First-principles data

the gas-phase reaction BH2(SiMe3) → BH2 + SiMe3 by PBE0-D3(BJ) => d_reactant(B-Si), leaving ligand 2.014 Å, total Wiberg-Mayer bond order to the leaving ligand 0.96, relaxed force constant (1/compliance constant) of the scissile bond 203 N/m, Bader fragment charge of the leaving ligand before dissociation 0.61 e, electronic dissociation energy to frozen fragments 370 kJ mol⁻¹
gas-phase reaction BMe2(SiH3) → BMe2 + SiH3 by PBE0-D3(BJ) => d_reactant(B-Si), leaving ligand 2.031 Å, total Wiberg-Mayer bond order to the leaving ligand 0.98, relaxed force constant (1/compliance constant) of the scissile bond 195 N/m, Bader fragment charge of the leaving ligand before dissociation 0.48 e, electronic dissociation energy to frozen fragments 359 kJ mol⁻¹